Relaxed structures from a DFT study of the aqueous cleavage of the Si-N bond of Si(NHSiH3)(OH)2-NHSiH3 (a cluster model of silicon nitride) by H2F3⁻; 3 further explicit waters

They can include metastable forms and fragments. Learned potentials proposed many of the starting structures.

The reactants' complex (3 F, 18 H, 2 N, 5 O and 3 Si atoms, charge -1, singlet), relaxed in B3LYP-D4 in a continuum of water:
31
pbc="F F F"
O -0.486 0.423 1.086
Si -0.795 0.473 -0.537
O -0.327 -0.944 -1.22
N 0.01 1.883 -1.083
Si -0.425 2.881 -2.428
N -2.445 0.582 -0.98
Si -3.421 -0.583 -1.81
F 1.73 -2.69 2.107
F 2.659 -1.055 3.428
F 3.323 0.588 -0.066
O 2.069 -1.877 -0.449
O 2.026 1.046 1.895
O -0.831 -1.975 2.206
H -0.661 -0.448 1.543
H 2.236 -1.839 2.819
H 0.861 2.151 -0.589
H 0.722 3.774 -2.728
H -0.737 2.063 -3.628
H -1.617 3.728 -2.156
H -2.936 1.429 -0.691
H -3.495 -1.88 -1.088
H -4.789 -0.02 -1.921
H -2.911 -0.869 -3.176
H 2.266 0.332 2.535
H 0.557 -1.318 -0.952
H 1.97 -2.201 0.477
H 2.597 -1.057 -0.37
H 1.083 0.862 1.644
H 2.764 0.809 0.786
H 0.1 -2.311 2.208
H -1.097 -1.957 3.137

The products' complex (3 F, 18 H, 2 N, 5 O and 3 Si atoms, charge -1, singlet), relaxed in B3LYP-D4 in a continuum of water:
31
pbc="F F F"
O -0.946 1.91 -0.835
Si -1.788 0.479 -1.078
O -0.936 -0.75 -1.88
N -3.391 0.228 -0.47
Si -3.83 -0.443 1.054
N 1.385 -1.348 -0.463
Si 0.967 -1.984 1.192
F 2.725 0.929 -0.231
F -1.157 -0.194 0.407
F -2.384 1.085 -2.573
O 0.902 2.141 1.233
O 1.45 2.021 -2.342
O 4.243 -0.096 1.669
H 1.939 -0.442 -0.405
H -0.962 -0.683 -2.845
H -4.157 0.504 -1.081
H -3.374 -1.845 1.25
H -5.318 -0.451 1.115
H -3.345 0.342 2.221
H 0.53 -1.146 -1.041
H 0.838 -0.843 2.109
H -0.252 -2.802 1.068
H 2.122 -2.828 1.565
H 1.959 -2.011 -1
H -0.397 1.943 -0.018
H 1.626 1.689 0.726
H 0.717 1.549 1.977
H 1.995 1.636 -1.617
H 0.551 2.039 -1.949
H 3.705 0.297 0.935
H 4.583 -0.927 1.307

An intermediate (3 F, 18 H, 2 N, 5 O and 3 Si atoms, charge -1, singlet), relaxed in B3LYP-D4 in a continuum of water:
31
pbc="F F F"
O 0.179 1.724 -0.498
Si 0.409 0.927 0.951
O 1.601 1.538 1.962
N -0.414 -0.558 1.275
Si -1.874 -0.736 2.179
N 1.901 -0.069 0.073
Si 3.151 -0.794 1.14
F -0.824 1.812 1.767
F -1.263 -1.281 -2.705
F -3.002 -0.112 -1.766
O -2.393 2.433 -1.091
O 0.561 0.736 -3.066
O 0.575 -2.373 -1.118
H -0.727 2.1 -0.622
H 1.265 2.124 2.656
H -0.087 -1.41 0.823
H -3.047 -0.039 1.589
H -2.189 -2.19 2.206
H -1.746 -0.275 3.586
H 2.346 0.58 -0.586
H 4.169 0.229 1.445
H 2.498 -1.315 2.356
H 3.774 -1.913 0.394
H -0.126 -2.022 -1.719
H -2.184 -0.668 -2.201
H -2.673 1.517 -1.319
H -2.928 2.673 -0.319
H -0.072 -0.012 -3.033
H 0.498 1.119 -2.163
H 1.484 -0.814 -0.519
H 1.137 -2.928 -1.679
